DFT results

Calculations on CsMoO2F3 (Imma) with r2SCAN yield a formation energy of -2.71 eV per atom.